Calculated properties

When the TiSi(210) slab with one Br atom substituted at the Ti site 3.1 Å below its Si/Ti-terminated surface (b < c < a setting, Br moves off the lattice site on relaxation) is calculated with rev-vdW-DF2, the perpendicular height of bromine measured from the outermost atoms of the clean surface is -2.29 angstrom, the off-site displacement of Br is 1.01 angstrom, the shortest Br–Ti distance is 2.47 angstrom, the shortest Br–Si distance is 2.55 angstrom, the Bader net atomic charge Q(Br) is -0.69 e and the maximum atomic displacement d_max in the host is 0.97 angstrom. We ran rev-vdW-DF2 on Br in place of one Mo atom 4.6 Å below the Si-terminated hexagonal MoSi2(10-11) surface (Br relaxes off the site) (remark: a host atom moved far off its site) and found that its perpendicular height of bromine measured from the outermost atoms of the clean surface is -3.63 angstrom, its off-site displacement of Br is 1.02 angstrom, its shortest Br–Si distance is 2.40 angstrom, its shortest Br–Mo distance is 2.58 angstrom, its Bader net atomic charge Q(Br) is -0.68 e and its maximum atomic displacement d_max in the host is 1.44 angstrom.